First-principles data

| Compound | Symmetry | Functional | Calculated largest gap near E_F [eV] | Calculated energy gap between occupied and unoccupied states [eV] | expt. |
|---|---|---|---|---|---|
| scheelite-type LuVO4 | I41/a | DD-RSH-CAM | 5.744 | 5.744 | LuVO4 (I41/amd): band gap 3.8 eV (single crystal) |
| Cd8Se3Te5 | Cm | MGGAC | 1.806 | 1.806 | - |